First-principles data

## Ti2AgCu (space group P4mm), (110) surface, 4.5 Å film
GGA-PBEsol results
density of states within about 0.2 eV of the Fermi level: 1.286 states/eV per atom